HSE06 on r²SCAN+rVV10 geometries run on antipolar Pbca phase of ZrO₂ with Y substituted on 6.25% of the cation sites and 1.56% of the O sites vacant for charge compensation, film constrained in plane to the (111) net of the polar phase, biaxially strained by -1%, own lowest-energy orientation, alloy modeled by one Zr₃₀Y₂O₆₃ SQS (remark: not checked against measurements) finished: energy relative to the polar Pca21 film = -3.5 meV per formula unit
r²SCAN on r²SCAN+rVV10 geometries run on Ru(0001) (clean surface), C atom (in C2H6N; bonded to 3 H and N; one of 2 alike) of the adsorbed product of the step SiMe3* → SiMe2* + Me* (earlier: SiMe3(NMe2) dissociates at its bond to NMe2), surface coverage 0.99 nm⁻² (remark: the product may have lower forms) finished: Bader charge of C (ground state) = 0.33 e, Bader charge of C (with the core hole, counting its charge) = -0.76 e, adsorbate's gain of Bader electrons with the core hole (which overstates the charge transfer) = 0.63, range of the initial-state C 1s shifts over the like atoms (highest less lowest) = 0.15 eV
transition-state theory on r²SCAN+rVV10 run on amorphous SiO2 with 4.1 OH per nm², MoO2Cl2 adsorbed on a full inhibitor layer of ethanol (bound by EtOH + OH* → C2H5O* + H2O; 3.4 per nm²), less one molecule per cell,, 1.45 nm² cell, gas at 10 Pa (remark: not checked against measurements; one patch of a glass that a learned potential made; the slab has a lower form; with estimated vibrations) finished: log10 of the equilibrium fractional coverage by the intact molecule, ignoring reactions (400 °C) = -7.9
ωB97X-D3(BJ) run on gaseous B(NH2)2⁻, singlet, anion of: diamidoboron finished: Hirshfeld charge on the B atom = -0.49 e, Hirshfeld charge on each amido ligand = -0.25 e
ωB97M-V/SMD//B3LYP-D4 run on aqueous cleavage of the Si-H bond of Si(OSiH3)3-H (a cluster model of silicon's native oxide) by F⁻, associative pathway, 3 additional explicit waters, etchant concentration 1 mol/L (remark: this method missed its lab check; the change with temperature is unreliable) finished: Gibbs energy barrier at 80 °C (largest rise from the reactants or any minimum reached first) = 90.3 kJ/mol, log10 of the Eyring rate per bond in s⁻¹ (80 °C, 1 mol/L of etchant) = -0.5
r²SCAN ΔSCF on r²SCAN+rVV10 geometries run on bare, unpassivated amorphous Al₂O₃, Cl atom (in Cl3Ti; bonded to Ti, and to Al of the surface) of reacted TiCl4 (split into Cl3Ti (on Al and O) and Cl (on Al)), surface coverage 0.90 nm⁻² (remark: not checked against measurements; one small patch, and a learned potential made the glass; other products may be lower) finished: core-level Cl 2p3/2 binding-energy shift (relative to Cl bonded to Ti in gaseous TiCl4) = -0.17 eV, initial-state part of the Cl 2p3/2 shift (relative to Cl bonded to Ti in gaseous TiCl4) = 0.39 eV, final-state (screening) part of the Cl 2p3/2 shift (relative to Cl bonded to Ti in gaseous TiCl4) = -0.56 eV
r²SCAN-D4//ωB97X-D3(BJ) run on gaseous GeCl3(OEt), name: trichloro(ethoxy)germane (remark: not checked against measurements; the ion is at best metastable) finished: adiabatic ionization energy = 9.81 eV
r²SCAN with semicore states run on underdense amorphous InGaZnO₄ of density 5.53 g/cm³, Zn atom (bonded to 4 O at 1.99 to 2.11 Å), quenched, defect-free, sample ID 3 (remark: such values missed their lab check; a learned potential made the glass) finished: quadrupole coupling C_Q of ⁶⁷Zn = -11.9 MHz
rev-vdW-DF2 run on elementary step N(CH₃)₃* + * → CH₃N(CH₂)CH₃* + H* on Co(0001) (remark: this method missed its lab check) finished: activation barrier from the adsorbed reactant = 0.84 eV, energy of the transition state relative to the gas-phase reactant = -0.18 eV
harmonic transition-state theory on rev-vdW-DF2 run on surface reaction MoO(H₂O)(NH₂)(ads) → MoO(NH₂)(ads) + H₂O(ads) on Mo/N-terminated β-Mo₂N(001) (remark: this method missed its lab check on barriers; the saddle is mainly another motion than the bond's breaking) finished: log10 of the forward rate constant in s⁻¹ (200 °C) = 9.8, log10 of the forward rate constant in s⁻¹ (300 °C) = 10.4, log10 of the forward rate constant in s⁻¹ (400 °C) = 10.8, log10 of the backward rate constant in s⁻¹ (300 °C, per site at unit coverages) = 9.3
RPBE + transition-state theory with r²SCAN vibrations run on PdSi (space group Pnma, #62), stoichiometric composition (remark: the same calculation in r2SCAN missed its lab check on diffusion in compounds; a lower path may exist) finished: Arrhenius activation energy at 300 °C of the net-transport (not tracer) diffusivity of whole formula units (along c) = 2.19 eV, log10 of the net-transport (not tracer) diffusivity of whole formula units in cm²/s at 100 °C (along c) = -31.0, log10 of the net-transport (not tracer) diffusivity of whole formula units in cm²/s at 300 °C (along c) = -20.7, log10 of the net-transport (not tracer) diffusivity of whole formula units in cm²/s at 400 °C (along c) = -17.8
PBE0-D3(BJ)//ωB97X-D3(BJ) run on gas-phase reaction HfCl4 + SiH3NHSiH3 → Hf(N(SiH3)2)Cl3 + HCl, second reactant: a molecular model of an imide bridge; surface modeled: silicon nitride (remark: not checked against measurements) finished: reaction enthalpy at 298 K = 55.0 kJ/mol
rev-vdW-DF2//r²SCAN+rVV10 run on clean TiN(100), reaction [CH3O]* + Ru(dmbd)(CO)3 → [CH3O]Ru(dmbd)(CO)2* + CO (Ru(dmbd)(CO)3 = tricarbonyl(2,3-dimethylbutadiene)ruthenium) at a full inhibitor layer of trimethoxy(propyl)silane (bound by Si(nPr)(OMe)3 → SiC5H13O2* + CH3O*; 1.7 per nm²), less one molecule per cell,, surface cell area 1.78 nm² (remark: not checked against measurements; a spectator ligand has slipped on or left its metal; its electronic state is in doubt) finished: reaction energy (from the separated reactants to the separated products) = 1.23 eV
r²SCAN on r²SCAN+rVV10 geometries run on (2×1)-reconstructed Si(100) surface with each dimer atom capped by one H, surface Si atom (bonded to H and Si, and to 2 C of the adsorbate; 2.4 Å above the adsorbate-free surface's top heavy atom) beside reacted InMe3 (split into CH3In (on Si) and 2 × CH3 (on Si)), surface coverage 0.85 nm⁻² (remark: other products may be lower) finished: Bader charge of Si (ground state) = 2.14 e, Bader charge of Si (with the core hole, counting its charge) = 0.93 e
ωB97M-V//ωB97X-D3(BJ) run on gas-phase dissociation GaH3(NHMe2)⁺ (in loosely held pieces) → GaH2(NHMe2) + H⁺ (remark: not checked against measurements) finished: dissociation energy at 0 K = 8.89 eV
RPBE//rev-vdW-DF2 run on elementary step C₂H₄* → 2CH₂* on the Rh(211) surface (remark: not checked against measurements) finished: reaction energy (each species adsorbed separately) = 0.28 eV
LAK + Boltzmann transport run on rough (110) surface of CsCl-type RhAl with 0.5 ML of self-adatoms on random lattice sites, mean over 2 configurations, 100 Å² surface unit cell (remark: the same calculation in r2SCAN missed its lab check on pure metals; a wider cell would probably scatter more) finished: diffuseness 1 - p of electron scattering (share of drift momentum lost, 0 if specular) = 0.549, added resistivity times thickness per surface of a thick film (averaged over current directions) = 16.07 μΩ cm nm, added resistivity times thickness per surface of a thick film (current along [001]) = 21.54 μΩ cm nm, added resistivity times thickness per surface of a thick film (current along [1-10]) = 10.55 μΩ cm nm
RPBE ΔSCF on r²SCAN+rVV10 geometries run on clean RuAl(110), surface Ru atom (bonded to 6 Al and 4 Ru, and to Cl of the adsorbate; 0.1 Å above the adsorbate-free surface's top heavy atom) beside intact adsorbed PCl3, surface coverage 1.00 nm⁻² (remark: its lab check passed, but had no case like this; its calibration, in a metal, may not carry over; at best metastable, as a reacted form is lower) finished: core-level Ru 3d5/2 binding energy (from the Fermi level, calibrated to one measured line) = 278.80 eV
ωB97X-D3(BJ) run on gaseous NbOBr3, name: tribromooxoniobium finished: Nb-O distance = 1.667 Å, Nb-Br distance (center to ligand) = 2.412 Å, Br-Nb-Br angle = 111 degrees, Br-Nb-O angle = 108 degrees
r2SCAN run on Si (Fd-3m) with Ge on 3.12% of the Si sites (1.5×10²¹ cm⁻³), periodic array of neutral dopants, at the undoped r2SCAN lattice, no spin-orbit coupling (remark: not checked against measurements) finished: dopant scattering potential for electrons (rms matrix element times cell volume, between states 1.15 Å⁻¹ apart and 0.13 eV from the band edge) = 12 eV Å³
r²SCAN molecular dynamics run on fluorinated monoclinic ZrO2(001), with 7.5 bridging F per nm², recoil ejection of O from the surface, PKA: O with 2 O–Zr bonds to the surface, depth from topmost atom: 0.22 Å, E_PKA = 10.43 eV, direction: outward normal, cell: 1.07 nm², temperature: 0 K, one trajectory finished: force pulling the O back (at 65.07 fs) = 0.34 eV/Å
PBEsol run on (In, Gd)-codoped w-AlN with In on 4.17% and Gd on 4.17% of cation sites, cell and ions relaxed to zero stress, single Al₄₄In₂Gd₂N₄₈ SQS cell finished: static permittivity perpendicular to c (at fixed strain) = 8.84, static permittivity along c (at fixed strain) = 10.50
PBE0-D3(BJ) run on gas-phase reaction LaCp3(PMe3) → LaCp3 + PMe3 finished: La-P distance to the leaving ligand in the reactant = 3.067 Å, total Wiberg-Mayer bond order to the leaving ligand = 0.45, relaxed force constant of the bond that breaks = 56 N/m, Bader charge on the leaving ligand in the reactant = 0.09 e, electronic dissociation energy to unrelaxed fragments = 103 kJ/mol
ωB97M-V//ωB97X-D3(BJ) run on gas-phase reaction MoOF4 + Si(OOH)(OSiH3)3 → Mo(OOSi(OSiH3)3)(OH)F4, second reactant: a molecular model of a hydroperoxide; surface modeled: silica (remark: not checked against measurements) finished: reaction enthalpy at 298 K = 22.0 kJ/mol, Gibbs energy of reaction at 100 °C and 1 bar = 96.9 kJ/mol, Gibbs energy of reaction at 200 °C and 1 bar = 117.8 kJ/mol, Gibbs energy of reaction at 300 °C and 1 bar = 138.6 kJ/mol, Gibbs energy of reaction at 400 °C and 1 bar = 159.2 kJ/mol